Simulation summary

the unimolecular decomposition of CHFCl(g) to CHCl(g) and F(g) was studied in r2SCAN-D4//ωB97X-D3(BJ) (remark: not checked against measurements; a ground state's spin is unsure), where its bond dissociation energy (BDE) at 0 K equals 4.98 eV.